Simulation summary

At the RPBE ΔSCF on r²SCAN+rVV10 geometries level, a surface Cu atom (bonded to 9 Cu, and to Sn of the adsorbate; level with the adsorbate-free surface's top heavy atom; one of 3 alike) beside reacted SnH4 (split into H2Sn (on Cu) and 2 × H (on Cu)) on uncovered (111) face of copper (1.14 nm⁻² coverage) (remark: its lab check passed, but had no case like this; other products may be lower) shows a BE(Cu 2p3/2) relative to the Fermi edge with single-line experimental calibration of 932.83 eV and an EB(Cu 2p3/2) − EB(substrate Cu 2p3/2) of 0.02 eV.